Computed values

TaCo4Ni15 (space group P4/mmm) was studied in DFT-r2SCAN (remark: the magnetic order is undecided), where its net magnetic moment μ equals 0.0 Bohr magnetons per atom. Within DFT-r2SCAN, LuAlSi (space group Cmcm) is found to have a net magnetic moment μ of 0.0 Bohr magnetons per atom. PuNbO4 (space group C2/c) was studied in DFT-r2SCAN, where its net magnetic moment μ equals 0.0 Bohr magnetons per atom. AuSn3Se2 (space group P-3m1) was studied in r2SCAN+rVV10, where its net magnetic moment μ equals 0.0 Bohr magnetons per atom. Within r2SCAN+rVV10, Tm2TeS2 (space group Immm) (remark: 4f moments left out) is found to have a net magnetic moment μ of 0.0 Bohr magnetons per atom. Within DFT-r2SCAN, TiPt12In3 (space group P4/mmm) is found to have a net magnetic moment μ of 0.0 Bohr magnetons per atom. Within DFT-r2SCAN, ThRh5As2 (space group Immm) is found to have a net magnetic moment μ of 0.0 Bohr magnetons per atom. Within DFT-r2SCAN, NaInSe2 (space group R-3m) is found to have a net magnetic moment μ of 0.0 Bohr magnetons per atom. LuZr2N3 (space group Immm) was studied in DFT-r2SCAN, where its net magnetic moment μ equals 0.0 Bohr magnetons per atom. Within DFT-r2SCAN, K3Au5In (space group Imma) is found to have a net magnetic moment μ of 0.0 Bohr magnetons per atom. Within DFT-r2SCAN, Pd4Al3Ge (space group R3) is found to have a net magnetic moment μ of 0.0 Bohr magnetons per atom. SrMgAu (space group Pnma) was studied in DFT-r2SCAN, where its net magnetic moment μ equals 0.0 Bohr magnetons per atom. Within DFT-HSE06, SrGe4O9 (space group P321) is found to have a net magnetic moment μ of 0.0 Bohr magnetons per atom. Hf2Rh (space group I4/mmm) was studied in DFT-r2SCAN, where its net magnetic moment μ equals 0.0 Bohr magnetons per atom. Within DFT-PBEsol, Y3AlN (space group Pm-3m) is found to have a net magnetic moment μ of 0.0 Bohr magnetons per atom. Within r2SCAN+U+rVV10, Ca2NiO3Br (space group P4/nmm) (remark: the magnetic order is undecided) is found to have a net magnetic moment μ of 0.1 Bohr magnetons per atom.